First-principles data

Sr3La5Al4Hf4O24(01-12) surface (#146) | r²SCAN | surface energy: 1.28 J/m2
Ti2GaSnC (#160), compare: mixture | DFT-LDA | volume in LDA: 15.18 Å³ per atom | formation energy in LDA: -0.647 eV per atom